{"formula": "Cs2LiGaBi2", "sg": "Ibam", "xc": "r²SCAN+rVV10", "electrons per atom (filled shells, Cs 5p)": 5.9, "band centre from the valence band top (filled shells, Cs 5p) [eV]": -9.79, "electrons per atom (filled shells, Ga 4s)": 1.2, "band centre from the valence band top (filled shells, Ga 4s) [eV]": -6.00, "electrons per atom (filled shells, Ga 4p)": 1.9, "electrons per atom (filled shells, Bi 6s)": 1.7}
{"formula": "CaCuAu4Al2", "sg": "R-3m", "xc": "r2SCAN meta-GGA", "calculated band gap with spin-orbit coupling [eV]": 0.00}
{"formula": "RbAsSe3", "sg": "P2_1", "xc": "r²SCAN+rVV10 shifted to the HSE06 gap", "refractive index at long wavelengths": 2.56, "electronic permittivity": 6.56, "refractive index at 589 nm": 3.13, "birefringence at long wavelengths": 0.331, "birefringence at 589 nm": 0.800, "onset of direct absorption at 1 per μm [eV]": 1.96}
{"formula": "InRa2O3Br", "sg": "P4/nmm", "xc": "r²SCAN with spin–orbit coupling", "valence spin splitting [meV]": 0.00, "valence spin splitting coefficient α [eV Å]": 0.00, "conduction spin splitting [meV]": 0.00, "conduction spin splitting coefficient α [eV Å]": 0.00}
{"formula": "C18H9BF10N2", "sg": "P-1", "xc": "r²SCAN+rVV10", "mean Bader charge (C) [e]": 0.37, "mean Bader charge (H) [e]": 0.09, "mean Bader charge (B) [e]": 2.04, "mean Bader charge (N) [e]": -1.41, "mean Bader charge (F) [e]": -0.68}
{"formula": "YLa3Se4", "sg": "Cmmm", "xc": "r²SCAN+rVV10", "resistivity times mean free path along worst axis [×10⁻¹⁶ Ω m²]": 13.9}
{"formula": "K4AgU3S8", "sg": "R-3m", "xc": "r²SCAN+rVV10", "states at the Fermi level [per eV per atom]": 0.24}
{"formula": "LaPbTlBr6", "sg": "P-31c", "xc": "HSE06 hybrid DFT", "calculated band gap [eV]": 4.36}
{"formula": "Au2Cu3Si", "sg": "Cm", "xc": "r2SCAN meta-GGA", "states at Fermi level with spin-orbit coupling [per eV per atom]": 0.28}
{"formula": "Ra(OH)2·3H2O", "sg": "Pnma", "xc": "r²SCAN+rVV10", "energy above hull [meV/atom]": 0.0, "cohesive energy [eV/atom]": 3.87, "density [g/cm³]": 4.01, "formation energy with spin-orbit coupling [eV/atom]": -1.397}
{"formula": "C18H21O6P", "sg": "P1", "xc": "r²SCAN+rVV10", "mean Bader basin volume (C) [Å³]": 9.8, "mean Bader basin volume (H) [Å³]": 6.5, "mean Bader basin volume (P) [Å³]": 3.6, "mean Bader basin volume (O) [Å³]": 15.7}
{"formula": "Cd4TeSeS2", "sg": "I-42m", "xc": "r²SCAN+rVV10 shifted to the HSE06 gap", "refractive index at 589 nm (across c)": 2.65, "refractive index at 589 nm (along c)": 2.71}
{"formula": "H2SeO3", "sg": "P212121", "xc": "r²SCAN with spin–orbit coupling", "r2SCAN gap with the coupling [eV]": 4.91}
{"formula": "CaLiRbBr4", "sg": "P2_1/m", "xc": "r²SCAN+rVV10", "quadrupole coupling size (Li) [MHz]": 0.028, "highest NQR line (Li) [MHz]": 0.015, "field gradient Vzz (Ca) [×10²¹ V/m²]": -1.93, "field gradient's asymmetry (Ca)": 0.99, "quadrupole coupling size (Ca) [MHz]": 1.90, "highest NQR line (Ca) [MHz]": 0.364}
{"formula": "Ba2Ag3InGe4", "sg": "P-4m2", "xc": "r2SCAN meta-GGA", "nearest neighbours (Ag–Ge) [Å]": 2.66, "nearest neighbours (In–Ge) [Å]": 2.79, "nearest neighbours (Ba–Ge) [Å]": 3.50}
{"formula": "ordered Mg2.5Zn0.5Al", "sg": "Cmcm", "xc": "r2SCAN meta-GGA", "absorption of a small sphere in water (400 to 700 nm) [μm²/μm³]": 4.7, "absorption of a small sphere in water (700 to 1350 nm) [μm²/μm³]": 1.1}
{"formula": "UZnCsTe3", "sg": "Cmcm", "xc": "r²SCAN+rVV10", "other spins edge below the valence band top [eV]": 1.51, "other spins edge above the conduction band bottom [eV]": 0.27}
{"formula": "Sn6V6Nb", "sg": "P6/mmm", "xc": "r2SCAN meta-GGA", "Curie Weiss temperature [K]": -583}
{"formula": "In3Pt2Ca3", "sg": "P-62m", "xc": "r2SCAN meta-GGA", "absorption of a small sphere in water (400 to 700 nm) [μm²/μm³]": 25, "absorption of a small sphere in water (700 to 1350 nm) [μm²/μm³]": 5.7}
{"formula": "C8H10N2OS", "sg": "P-1", "xc": "r²SCAN+rVV10", "electron mass (at 14° from [1−11]) [m_e]": 1.8, "electron mass (at 3° from [011]) [m_e]": 3.0, "electron mass (at 26° from [11−1]) [m_e]": 6.1}
{"formula": "SnIn4", "sg": "C2/m", "xc": "r2SCAN meta-GGA", "volume [Å³/atom]": 26.6}
{"formula": "thulium formate (Tm(HCO2)3)", "sg": "R3m", "xc": "r2SCAN meta-GGA", "bulk over shear modulus": 2.41, "longitudinal sound speed [km/s]": 6.00, "transverse sound speed [km/s]": 3.10, "mean sound speed [km/s]": 3.47, "Debye temperature [K]": 495, "minimum lattice thermal conductivity [W/(m K)]": 1.6}
{"formula": "PtRuTi2", "sg": "P4/mmm", "xc": "r2SCAN meta-GGA", "volume [Å³/atom]": 15.0}
{"formula": "C17H18N2O3", "sg": "P-1", "xc": "r²SCAN+rVV10", "nearest neighbours (H–N) [Å]": 1.01, "nearest neighbours (C–H) [Å]": 1.08, "nearest neighbours (C–O) [Å]": 1.23, "nearest neighbours (O–N) [Å]": 1.23, "nearest neighbours (C–C) [Å]": 1.38, "nearest neighbours (C–N) [Å]": 1.38}
{"formula": "C22H22Cl2S2", "sg": "P-1", "xc": "r²SCAN+rVV10", "band centre from the valence band top (filled shells, Cl 3p) [eV]": -4.12}
{"formula": "TiAg3NaS4", "sg": "P-43m", "xc": "r2SCAN meta-GGA", "electrons per atom (filled shells, Ag 4d)": 9.8, "band centre from the valence band top (filled shells, Ag 4d) [eV]": -3.66, "electrons per atom (filled shells, Ti 3d)": 2.8, "band centre from the valence band top (filled shells, Ti 3d) [eV]": -2.82, "electrons per atom (filled shells, S 3p)": 4.9, "band centre from the valence band top (filled shells, S 3p) [eV]": -3.11}
{"formula": "SrCaLa2Co", "sg": "P4/mmm", "xc": "r2SCAN meta-GGA", "interband ε2 (3 eV)": 8.4, "interband ε2 (5 eV)": 1.9}
{"formula": "NiYGe", "sg": "Imm2", "xc": "r2SCAN meta-GGA", "mean Bader charge (Y) [e]": 1.67, "mean Bader charge (Ni) [e]": -0.70, "mean Bader charge (Ge) [e]": -0.96}
{"formula": "Ti5Ba6OS15", "sg": "C222_1", "xc": "r²SCAN shifted to the HSE06 gap", "calculated onset above band gap [eV]": 0.07, "onset of direct absorption at 10 per μm [eV]": 2.06, "direct absorption at 589 nm [per μm]": 12, "efficiency of an ideal solar cell 0.5 μm thick by direct absorption [%]": 29.4}
{"formula": "Au2CaSrBa", "sg": "C2/m", "xc": "r2SCAN meta-GGA", "absorption of a small sphere in water (400 to 700 nm) [μm²/μm³]": 58, "absorption of a small sphere in water (700 to 1350 nm) [μm²/μm³]": 6.2}
{"formula": "Ag2KGeF8", "sg": "P-1", "xc": "r2SCAN meta-GGA", "field gradient Vzz (Ge) [×10²¹ V/m²]": 3.74, "field gradient's asymmetry (Ge)": 0.39, "quadrupole coupling size (Ge) [MHz]": 17.7, "highest NQR line (Ge) [MHz]": 2.92}
{"formula": "InY7Se5", "sg": "Cmcm", "xc": "r²SCAN+rVV10", "states at the Fermi level per eV per atom of its element (Y 4d)": 0.88, "states at the Fermi level per eV per atom of its element (In 5s)": 0.019, "states at the Fermi level per eV per atom of its element (In 5p)": 0.20, "states at the Fermi level per eV per atom of its element (Se 4p)": 0.067}